DFT results

At the GGA-PBEsol level, Sr4SmAsS4 (I4/m) shows a Hubbard-I promotion energy of an f electron into empty conduction states of 6.6 eV.
According to GGA-PBEsol, orthorhombic dysprosium orthoaluminate has a Hubbard-I promotion energy of an f electron into empty conduction states of 6.4 eV.